## (0001) hcp Rh surface [P6<sub>3</sub>/mmc, hexagonal], 8.7 Å thick film
MACE-MPA-0 (machine-learned potential) results
surface formation energy: 1.80 J m-2

## Fe3CoPdNi [Amm2]
MACE-MPA-0 (machine-learned potential) results
ΔE<sub>f</sub>: 0.00 eV per atom

## face-centered cubic Sr
DFT (PBE) results
remark: doubtful
isotropically averaged Drude plasma energy: 1.973 eV
direction-averaged resistivity scaling figure of merit (ρ<sub>0λ</sub>): 25.56 10⁻¹⁶ Ω m²

## alpha-quartz SiO<sub>2</sub> [P3<sub>2</sub>21, trigonal]
DFT (PBE) results
remark: doubtful
⟨d<sub>NN</sub>⟩: 1.636 Å